formula; space group; system; functional; remark; result; experiment
ordered Mg0.5Cd0.5S; #160; +1.5% biaxial strain parallel to (0001); DFT (r2SCAN); -; "lattice constant a 4.141 Å; lattice constant c 19.72 Å; density 3.417 g/cm³; mean distance to the nearest neighbour 2.482 Å; shortest distance from Mg to its first shell of neighbours 2.445 Å; longest distance from Mg to its first shell of neighbours 2.491 Å"; -
ZrTiVO; #71; -; rMS-RPBEl; -; formation energy -1.17 eV per atom; -
Ni5AuSn6; R-3; -; DFT (r2SCAN); -; "density of states within about 0.4 eV of the Fermi level 0.455 states/eV per atom; highest zone-centre vibration of the computed cell 253.3 cm⁻¹; energy of mixing from AuSn and NiSn in the P63/mmc structure 0.679 meV/atom"; -
MnMo4; R-3m; -; DFT (PBEsol); not the ground state; "transverse speed of sound in a polycrystal 3.319 km/s; elastic Debye temperature 452.0 K"; -
HgS; #186; in the HgSe lattice; hybrid DFT (HSE06); -; calculated smallest direct gap 0.286 eV; unstrained HgS (P3121): band gap 2.0 eV (red form)
Pb5CdS6; #12; -; DFT (PBEsol); doubtful; "mean electronic relative permittivity 15.83; long-wavelength refractive index (mean over directions) 3.979"; -
PbGeO4; #30; in the SnGeO4 lattice; hybrid DFT (HSE06); -; calculated band gap 2.33 eV; -
InGaPAs; Pm; -; DFT (PBEsol); -; calculated smallest direct gap 0.259 eV; -
PbCl4; #121; external pressure of 1.5 GPa; rVV10; -; calculated smallest direct gap 0.935 eV; -
Cd2Be2SSe3; #38; -; DFT (r2SCAN); -; lowest optical phonon at the zone centre (negative if imaginary) 44.85 cm⁻¹; -
Rb2CsKAg4S4; #12; -1% biaxial strain parallel to (100); DFT (r2SCAN); -; volume 27.0 Å³ per atom; -
Na2HgS2; #139; -; DFT (LDA); without LO-TO splitting; highest zone-center phonon frequency 389 cm⁻¹; -